1. amorphous InGaZnO4 of low density (5.24 g/cm³), In atom (with a share of the trapped electrons; neighbours O at 2.10, 2.19, 2.34 and 2.63 Å; nearest metal Zn at 2.86 Å; 2.0 Å from the defect) at an O vacancy holding one H (charge -1; as H on metal; the missing O was bonded to 1 In, 2 Ga and 1 Zn; nearest metals Zn at 1.6 Å, In at 2.0 Å, Ga at 2.3 Å, In at 3.2 Å and Ga at 3.4 Å): r2SCAN ΔSCF (remark: not checked against measurements; a learned potential made the glass; it may ionize in a larger cell; metals trap two of the electrons, and in HSE06 such forms are almost never as stable as charge +1; without the cell's charged background, about 0.2 eV higher per unit of positive charge) In 3d binding energy relative to the average for indium in the defect-free film -0.90 eV